Simulation summary

According to r2SCAN, Cd1 Hg3 O16 Pb1 Sn3 Zn4 in P1, triclinic has a calculated density of 8.05 g/cm^3, a ΔE vs. competing phases of 36 meV/atom and a crystal binding energy relative to isolated atoms of 3.66 eV/atom.
At the HSE06 + spin-orbit coupling level, the Ge$_{0.9375}$Sn$_{0.0625}$/Si$_{0.46875}$Ge$_{0.53125}$ heterojunction, (001) orientation, at the in-plane lattice constant of Si$_{0.25}$Ge$_{0.75}$ shows a conduction band offset E$_c$(Si$_{0.46875}$Ge$_{0.53125}$) − E$_c$(Ge$_{0.9375}$Sn$_{0.0625}$) of -0.208 eV, a valence band offset E$_v$(Ge$_{0.9375}$Sn$_{0.0625}$) − E$_v$(Si$_{0.46875}$Ge$_{0.53125}$) of 0.523 eV, a theoretical bandgap of Ge$_{0.9375}$Sn$_{0.0625}$ of 0.521 eV and a theoretical bandgap of Si$_{0.46875}$Ge$_{0.53125}$ of 0.836 eV.
At the r2SCAN+rVV10 with HSE06 band edges level, In$_4$Sn$_3$O$_{12}$(001) contacted by Ag(110) (remark: this method failed a lab check: a barrier's change between two metals on one substrate) shows an n-type Schottky barrier height of -0.192 eV and a p-type Schottky barrier height of 2.97 eV.
According to r2SCAN+rVV10, As7 Ga8 N1 in F$\bar{4}$3m, cubic has a W$_{adh}$ with MgO(001) (DFT, r²SCAN+rVV10) of 0.30 J m⁻².
According to r2SCAN with HSE06 band edges, the Be–BeTe(001) interface (remark: this method failed a lab check: a barrier's change between two contacts on one III–V crystal; this method failed a lab check: a barrier's change between two nitrides or other such compounds on Si or Ge) has an n-type Schottky barrier height of 1.49 eV and a p-type Schottky barrier height of 0.922 eV.
At the r2SCAN+rVV10 level, rhombohedral CuAlO$_2$(01$\bar{1}$2) on hexagonal CdS(10$\bar{1}$0) shows an interfacial work of separation of 0.515 J m⁻², a minimum interfacial distance of 2.34 Å and an interfacial dipole energy of -0.420 eV.
At the r2SCAN+rVV10 with HSE06 band edges level, CdTe(100) on CuInTe$_2$(001), coincidence cell 2 shows a valence band offset E$_v$(CdTe) − E$_v$(CuInTe$_2$) of -0.567 eV and a conduction band offset E$_c$(CdTe) − E$_c$(CuInTe$_2$) of -0.107 eV.
According to r2SCAN+rVV10 with HSE06 band edges, GaF$_3$(01$\bar{1}$2) contacted by MoSi$_2$(001) (remark: this method failed a lab check: a barrier's change between two metals on one substrate) has an n-type Schottky barrier height of 1.37 eV and a p-type Schottky barrier height of 6.39 eV.
According to r2SCAN+rVV10, LaOCl(001) on NdOCl(001) has an interfacial work of separation of 0.748 J m⁻², a minimum interfacial distance of 3.15 Å and an interfacial dipole energy of -0.203 eV.
At the r2SCAN+rVV10 level, PbBrF(001) on SnF$_3$(100) shows an interfacial work of separation of 0.353 J m⁻², a minimum interfacial distance of 2.50 Å and an interfacial dipole energy of -0.0361 eV.
According to r2SCAN+rVV10, HfGeO$_4$(001) on ferroelectric orthorhombic HfO$_2$(100) has an interfacial work of separation of 3.36 J m⁻², a minimum interfacial distance of 2.11 Å and an interfacial dipole energy of -0.398 eV.
According to r2SCAN+rVV10, P-62m TaN(10-10) on P-4m2 Ga2AsP(112) [zincblende (110)], fit 4 has a minimum interfacial distance of 2.02 Å.
According to r2SCAN+rVV10 with HSE06 band edges, cubic ZnS(110) contacted by SiTe$_2$(0001), coincidence cell 4 (remark: this method failed a lab check: a barrier's change between two metals on one substrate) has an n-type Schottky barrier height of 1.68 eV and a p-type Schottky barrier height of 1.72 eV.
At the HSE06 + spin-orbit coupling level, the Zn$_{0.4375}$Cd$_{0.5625}$Se/Hg$_{0.3125}$Cd$_{0.6875}$S$_{0.875}$Se$_{0.125}$ heterojunction, (001) orientation, at the in-plane lattice constant of InP shows a conduction band offset E$_c$(Hg$_{0.3125}$Cd$_{0.6875}$S$_{0.875}$Se$_{0.125}$) − E$_c$(Zn$_{0.4375}$Cd$_{0.5625}$Se) of -0.548 eV, a valence band offset E$_v$(Zn$_{0.4375}$Cd$_{0.5625}$Se) − E$_v$(Hg$_{0.3125}$Cd$_{0.6875}$S$_{0.875}$Se$_{0.125}$) of 0.231 eV, a theoretical bandgap of Zn$_{0.4375}$Cd$_{0.5625}$Se of 1.68 eV and a theoretical bandgap of Hg$_{0.3125}$Cd$_{0.6875}$S$_{0.875}$Se$_{0.125}$ of 1.37 eV.
According to r2SCAN+rVV10, MgAl$_2$O$_4$(110) on SiGe(110) has an interfacial work of separation of 1.44 J m⁻², a minimum interfacial distance of 1.75 Å and an interfacial dipole energy of -1.71 eV.
According to r2SCAN, the C$_{49}$-TiSi$_2$–Si(111) interface has a specific interfacial energy of 1.38 J m⁻².